At the HSE06 on r2SCAN geometries level, a Ga atom (neighbours O at 1.84, 1.86, 1.87 and 1.95 Å; nearest metal Ga at 2.96 Å; 3.73 Å from the defect) at an O vacancy (charge +1; the missing O was bonded to 3 Ga; nearest metals Ga at 1.7 Å, Ga at 1.8 Å, Ga at 2.3 Å, Ga at 3.4 Å and Ga at 3.4 Å) in a-Ga-Zn-O (cation ratio Ga:Zn = 5:1) (remark: a learned potential made the glass; this form is never the stable one in HSE06) shows a N_s↑ − N_s↓ in the atom's PAW sphere of 0.002 electrons, an atomic p spin population (PAW sphere) of 0.002 electrons and a spin-up minus spin-down d occupation in the atom's PAW sphere of 0.001 electrons. According to ωB97M-V//ωB97X-D3(BJ), the gas-phase ion-pair formation e⁻ + AlCl(OEt) → AlCl⁻ + OEt⁺ (rearranged) + e⁻ (remark: not checked against measurements) has a thermodynamic threshold energy at 0 K of 8.83 eV. According to transition-state theory on rev-vdW-DF2//r2SCAN+rVV10, tricarbonyl(cycloheptatriene)molybdenum adsorbed on a full inhibitor layer of aniline (bound by aniline → C6H6N* + ½ H2; 2.6 per nm²) on bare Mo(110) (1.54 nm² cell) (remark: not checked against measurements; its electronic state is in doubt; with estimated vibrations) has a log10[k_des,mol (s⁻¹)] at 150 °C of 11.9. At the r2SCAN+rVV10 level, the reaction 1/2 H2(g) → H(surface) on initially bare Rh(111), after adsorbing 4.0 H per nm² (0.75 nm² cell) (remark: this method missed its lab check; r2SCAN+rVV10's magnetism here may be an artefact) shows an average ΔE of reaction over the coverage range from zero to the present coverage of -0.62 eV and a mean reaction energy between 1.3 nm⁻² and this coverage of -0.62 eV. According to binary-encounter-Bethe (BEB) theory on Hartree-Fock orbitals with an ωB97M-V threshold, gaseous AlH(nPr) (name: hydrido(propyl)aluminium) (remark: not checked against measurements) has a Maxwellian electron-impact ionization rate coefficient at T_e = 2 eV of 8.8e-16 m³/s, a Maxwellian electron-impact ionization rate coefficient at T_e = 3 eV of 4.6e-15 m³/s, a Maxwellian electron-impact ionization rate coefficient at T_e = 5 eV of 2.2e-14 m³/s and a Maxwellian electron-impact ionization rate coefficient at T_e = 10 eV of 9.8e-14 m³/s. According to r2SCAN+rVV10//rev-vdW-DF2, the splitting of C2H5* into CH3* and CH2* on the CoSi2(111) surface with silicon as the outermost layer (remark: not checked against measurements) has a reaction energy at infinite separation of the adsorbed species of 0.04 eV. According to PBEsol + Kubo-Greenwood, randomly distributed Hf vacancies in hafnium(III) nitride (Fm-3m, cubic) (concentration 6% on the hafnium sublattice, 2.9 per 100 sites overall, frozen ions, orientationally averaged) (remark: not checked against measurements) has a residual resistivity ρ_0 of 15.2 μΩ cm and a ρ_res/c (c = defect concentration) of 5.3 μΩ cm per % of sites. According to rev-vdW-DF2, a single Ta adatom on clean Si(100)-p(2×2) with buckled dimers (unreacted on the surface) (remark: the same calculation in r2SCAN+rVV10 missed its lab check; may include a change of the surface itself) has an energy gain on adsorption of an isolated atom, E(slab) + E(free atom) − E(adatom/slab) of 6.65 eV.